r2SCAN0 predicts that Al4In2As3Sb3 (P3m1) has a calculated max. energy gap near EF of 1.286 eV and a calculated gap between the highest occupied and lowest unoccupied levels of 1.286 eV.